DFT results

At the PET-OMAD-S (machine-learned potential) level, TaNb4Ga3 (I4/mcm) shows a frequency of the lowest Γ-point optical mode (negative values denote imaginary frequencies) of 69.74 1/cm. According to DFT (PBEsol), NiPt2Ti3Si3 (P3m1, #156) has a frequency of the lowest Γ-point optical mode (negative values denote imaginary frequencies) of 83.10 1/cm.